First-principles data

Within PBEsol, Ba replacing Fr (next to 3 Cl and 3 H) in Fr₃HCl₂ in P3̄m1 (1/12 substitution) (remark: doubtful: the cell, or its vacuum, may be too small for this result) is found to have a ΔE_sub of 0.1 eV.
Pb substituting for Zr (next to 6 N) in HfZr3CN3 in P4mm (1 in 12) was studied in PET-OMat-S (machine-learned potential), where its ΔE_sub equals 6.6 eV.
Bi replacing Sn in Sr₂SnI₆ in R3̄m (1/4 substitution) was studied in PET-OMat-S (machine-learned potential) (remark: doubtful: it includes the strain energy of another functional's geometry), where its ΔE_sub equals 1.2 eV.
Within r2SCAN, In replacing Ni in V₃Ni in Pm3̄n (1/8 substitution) is found to have a ΔE_sub of 1.7 eV.
Cr replacing In in chalcopyrite AgInS₂ (1/10 substitution) was studied in r2SCAN+rVV10, where its ΔE_sub equals 0.7 eV.
Within r2SCAN, Fe replacing Zn in kesterite-type Cu₂ZnSnS₄ (1/4 substitution) is found to have a ΔE_sub of 0.8 eV.
As replacing Te in ordered CuAlS₁.₅Te₀.₅ in C2 (1/4 substitution) was studied in LDA (remark: doubtful: it includes the strain energy of another functional's geometry), where its ΔE_sub equals 0.8 eV.
Within revTPSS, Ge substituting for Pb (next to 6 S) in MgPb3S2Se2 in R3m (1 in 12) (remark: doubtful: it includes the strain energy of another functional's geometry) is found to have a ΔE_sub of 0.9 eV.